Mn2TiSi (P4/mmm, tetragonal)
functional: OFR2
theoretical band gap: 0.0 eV